DFT results

* polar orthorhombic (Pca21) Hf0.5Zr0.5O2 with Al on 12.5% of the cation sites and Mo on 6.25% of the cation sites, stress-free, one quasi-random Hf13Zr13Al4Mo2O64 cell: LDA (remark: not checked against measurements) average high-frequency dielectric constant ε∞ 5.43
* HfO2 in the tetragonal P42/nmc phase with S at an anion-site fraction of 6.25%, stress-free, Hf32O60S4 cell: r2SCAN+rVV10 (remark: not checked against measurements; the tetragonal cell is distorted, and is tetragonal only on average) average high-frequency dielectric constant ε∞ 5.01
* polar orthorhombic (Pca21) Hf0.5Zr0.5O2 with Ga on 3.12% of the cation sites and P on 3.12% of the cation sites, stress-free, one quasi-random Hf15Zr15GaPO64 cell: r2SCAN (remark: not checked against measurements) average high-frequency dielectric constant ε∞ 4.77
* tetragonal (P42/nmc) ZrO2 with Eu on 6.25% of the cation sites and compensating vacancies on 1.56% of the O sites, stress-free, one quasi-random Zr30Eu2O63 cell: r2SCAN (remark: not checked against measurements) average high-frequency dielectric constant ε∞ 5.03
* tetragonal P42/nmc ZrO2 co-doped with La on 6.25% of cation sites and Cl on 3.12% of anion sites, stress-free, one quasi-random Zr30La2O62Cl2 cell: HSE06 (remark: not checked against measurements; the tetragonal cell is distorted, and is tetragonal only on average) average high-frequency dielectric constant ε∞ 4.66
* monoclinic HfO2, space group P21/c, doped with praseodymium (18.8% of cation sites) and containing 4.69% compensating oxygen vacancies, stress-free, one quasi-random Hf26Pr6O61 cell: r2SCAN (remark: not checked against measurements) average high-frequency dielectric constant ε∞ 4.43
* Mg/Ta co-doped tetragonal Hf0.5Zr0.5O2 (P42/nmc) with 3.12% Mg and 6.25% Ta on the cation sites, stress-free, one quasi-random Zr15Hf14Ta2MgO64 cell: LDA (remark: not checked against measurements) average high-frequency dielectric constant ε∞ 5.41
* Ti-doped tetragonal Hf0.5Zr0.5O2 (P42/nmc) with 12.5% of the cation sites substituted, clamped to the polar phase's (111) plane at +2% biaxial strain, in its own lowest orientation, one quasi-random Hf14Zr14Ti4O64 cell: LDA (remark: not checked against measurements; the tetragonal cell is distorted, and is tetragonal only on average) average high-frequency dielectric constant ε∞ 5.49
* tetragonal P42/nmc ZrO2 co-doped with Sc on 6.25% of cation sites and Cl on 3.12% of anion sites, stress-free, one quasi-random Zr30Sc2O62Cl2 cell: r2SCAN (remark: not checked against measurements; the tetragonal cell is distorted, and is tetragonal only on average) average high-frequency dielectric constant ε∞ 5.01
* Al-doped ferroelectric orthorhombic ZrO2 (Pca2_1) with 12.5% of the cations substituted, the dopants clustered on neighboring sites and charge-compensating vacancies on 3.12% of the O sites, stress-free, Zr28Al4O62 cell: PBEsol (remark: not checked against measurements) average high-frequency dielectric constant ε∞ 5.25
* monoclinic (P21/c) HfO2 with Sr on 3.12% of the cation sites and W on 3.12% of the cation sites, stress-free, one quasi-random Hf30SrWO64 cell: LDA (remark: not checked against measurements) average high-frequency dielectric constant ε∞ 5.07
* polar orthorhombic (Pca21) HfO2 with Y on 6.25% of the cation sites and Mo on 3.12% of the cation sites, stress-free, one quasi-random Hf29Y2MoO64 cell: r2SCAN (remark: not checked against measurements) average high-frequency dielectric constant ε∞ 4.80